Simulation summary

Calculations on Ni7PdSe8 [P-3m1] with SevenNet-l3i5 (machine-learned potential) yield a formation enthalpy of -0.23 eV per atom.